Calculated properties

Calculations on the reaction O-SiH(NMe2)2* + MeOH → O-SiH(NMe2)(OMe)* + HNMe2 (co-reactant's ligand exchange; following O-H* + SiH(NMe2)3 → O-SiH(NMe2)2* + HNMe2; the grafted Si is bonded to one O of the surface) on (101) face of α-cristobalite (SiO2) bearing 4.9 single silanols (≡Si–OH) per square nanometre (1.63 nm² cell) with r²SCAN+rVV10 yield a new Si-O bond length in the product of 1.67 Å and a new H-O bond length in the product of 0.97 Å.
With r²SCAN+rVV10, we obtain for the band of the antisymmetric Hf-O stretch of O bonded to two Hf and Mo (mixed with the skeletal bend at Mo bonded to Cl and five O; skeletal bend at Hf bonded to seven O; one mode per cell) at the reacting site before the step O-H* + O-MoO2Cl* → (O)2MoO2* + HCl (earlier: MoO2Cl2 binds at O-H and loses Cl as HCl) on hydroxylated m-HfO2(001) with 7.6 bridging OH/nm² (1.1 nm² cell) (remark: less sure, as it couples to atoms that were held) a proportion of the band due to the named motion of 23 %.